DFT results

At the r2SCAN+rVV10 level, the reaction RuCp2 → C10H9Ru* + H* (by C-H scission; RuCp2 = bis(cyclopentadienyl)ruthenium) on bare Cu(111) (0.88 nm² cell) (remark: this method missed its lab check on barriers) shows an activation barrier (from the adsorbed state) of 1.03 eV and a transition-state energy (relative to the separated reactants) of 0.22 eV.